GGA-PBEsol run on Ru2ZrTiN4 in Cmmm, at 2 GPa finished: DOS near E_F (about ±0.2 eV) = 0.705 states/eV per atom, near-E_F spin polarization = -18.30 %, largest atomic spin magnetic moment = 0.340 μB
r²SCAN run on AsSbSe2Te, atomically thin sheet (remark: doubtful) finished: electron affinity = 4.81 eV
GGA-PBEsol run on MnFe2PdB2 in Cmm2 finished: average volume per atom = 9.5 Å³ per atom
GGA-PBEsol run on GeSb2S4, atomically thin sheet, -1% in-plane biaxial strain (remark: doubtful) finished: E_vac − E_VBM = 4.98 eV
r²SCAN run on ordered Si0.5Ge0.5 in #40, +0.8% axial strain in the [100] direction finished: length of lattice vector a = 3.956 Å, cell parameter along the b axis = 11.06 Å, unit-cell edge length c = 7.843 Å, crystallographic density D_x = 3.900 g cm⁻³, avg. NN distance r_NN = 2.381 Å, minimum distance from Si to its nearest neighbors = 2.365 Å
GGA-PBEsol run on ZrMo2O8, sheet (remark: doubtful) finished: harmonic mean of the directional hole effective masses = 5.776 m0
rev-vdW-DF2 run on ordered Ta0.5Nb0.5S2 in #187, +0.8% biaxial strain parallel to (0001) finished: average volume per atom = 19.1 Å³ per atom
LDA run on Fe2IrNi3B6 in Amm2 finished: DOS near E_F (about ±0.4 eV) = 0.491 states/eV per atom, near-E_F spin polarization = -12.13 %, largest atomic spin magnetic moment = 0.965 μB
GGA-PBE run on Al2InN3 in #164, (0001) in-plane biaxial strain of +2%, no out-of-plane cell relaxation (remark: doubtful) finished: electron effective mass m* = 0.34 m0
vdW-DF-C09 run on TiMo2ReS8 in #44 finished: average volume per atom = 17.4 Å³ per atom
PBE+D3(BJ) run on NaSbTe2 in #156 finished: electron effective mass m* = 0.22 m0
revPBE run on RuCoNi2 in #216 finished: DOS near E_F (about ±0.2 eV) = 1.372 states/eV per atom, avg. Fermi velocity v_F = 1.858 10⁵ m/s, near-E_F spin polarization = -13.70 %, largest atomic spin magnetic moment = 1.903 μB